First-principles data

Zr2ZnIn(110) surface in Pmmm, #47, 7.4 Å film; PBEsol; density of states within about 0.2 eV of the Fermi level 1.243 states/eV per atom
Ti4AlSiN2 in P-6m2, (11-20) surface, 5.9 Å film; r²SCAN+D3(BJ); density of states within about 0.2 eV of the Fermi level 0.537 states/eV per atom
Ca2RhZn3, (10-10) film, about 9 Å thick (on the ordered crystal's own axes), with Sr for the outermost Ca; optB88-vdW; density of states within about 0.2 eV of the Fermi level 0.567 states/eV per atom
La6ZnIn5(100) surface in Cmmm, #65, 8.2 Å film; HSE06; density of states within about 0.2 eV of the Fermi level 0.751 states/eV per atom
NbRhPt3(001) surface in Cmcm, #63, 7.7 Å film; r²SCAN-L; density of states within about 0.2 eV of the Fermi level 0.828 states/eV per atom
AgCuNiSn(010) surface in Ama2, #40, 13.4 Å film; HSE06; density of states within about 0.2 eV of the Fermi level 0.339 states/eV per atom
Ti2Ni3 in Cmcm, #63; HSE06; density of states within about 0.2 eV of the Fermi level 0.463 states/eV per atom
ZrTiSn in P4/nmm, (101) surface, 10.6 Å film; r²SCAN+SOC; density of states within about 0.2 eV of the Fermi level 1.173 states/eV per atom
Ta2WGe3Si3(001) surface in C2, #5, 19.8 Å film; r2SCAN; density of states within about 0.2 eV of the Fermi level 0.435 states/eV per atom
TiMnRhCo in F-43m, #216; LDA; density of states within about 0.2 eV of the Fermi level 0.486 states/eV per atom; mean Fermi velocity 2.930 10⁵ m/s; spin polarisation near the Fermi level -1.51 %; largest spin moment on one atom 3.263 μB
Co3Ga, (100) film, about 7 Å thick, with Al for the outermost Ga; HSE06; density of states within about 0.2 eV of the Fermi level 0.251 states/eV per atom; spin polarisation near the Fermi level -8.85 %; largest spin moment on one atom 1.901 μB
ScNbGe, (001) thin film, about 7 Å thick (on the ordered crystal's own axes); LDA; density of states within about 0.2 eV of the Fermi level 1.002 states/eV per atom
Ti5Cu in Cmmm, #65; PBEsol; density of states within about 0.2 eV of the Fermi level 1.485 states/eV per atom; shear modulus (Hill average) 32.11 GPa; Young's modulus (Hill average) 88.56 GPa; Poisson's ratio (Hill average) 0.379; longitudinal speed of sound in a polycrystal 5.545 km/s; transverse speed of sound in a polycrystal 2.448 km/s
HfZr2Se3Te3 in Cm, #8, 2D form, 1 layer; LDA; density of states within about 0.2 eV of the Fermi level 0.222 states/eV per atom
HfSb2 in I4/mcm, (101) surface, 6.8 Å film; PBEsol; density of states within about 0.2 eV of the Fermi level 0.581 states/eV per atom
BaAuGa2(001) surface in Cmcm, #63, 3.6 Å film; WC; density of states within about 0.2 eV of the Fermi level 1.189 states/eV per atom
TiV2Ir(110) surface in Ama2, #40, 5.9 Å film; PBEsol; density of states within about 0.2 eV of the Fermi level 1.343 states/eV per atom
MoCo2Pt in I-4m2, #119; r2SCAN; density of states within about 0.2 eV of the Fermi level 0.566 states/eV per atom; mean Fermi velocity 3.294 10⁵ m/s; spin polarisation near the Fermi level 19.12 %; largest spin moment on one atom 1.713 μB
LaIrNi2(11-20) surface in R3m, #160, 6.3 Å film; rMS-RPBEl; density of states within about 0.2 eV of the Fermi level 0.933 states/eV per atom
Sc4Zr in I4/m; r2SCAN; density of states within about 0.2 eV of the Fermi level 1.375 states/eV per atom
Ag4Cu in I4/m; r²SCAN+SOC; density of states within about 0.2 eV of the Fermi level 0.261 states/eV per atom
YRh2B2C, (100) thin film, about 8 Å thick, with Pd for the outermost Rh; PBEsol (remark: doubtful); density of states within about 0.2 eV of the Fermi level 0.289 states/eV per atom
AuCu2Zn, (110) film, about 9 Å thick ({101} on the underlying tetragonal axes), with Hg for the outermost Au; r2SCAN (remark: doubtful); density of states within about 0.2 eV of the Fermi level 0.287 states/eV per atom
Au2AgZn(110) surface in P4/mmm, #123, 10.4 Å film; HSE12s (remark: doubtful); density of states within about 0.2 eV of the Fermi level 0.188 states/eV per atom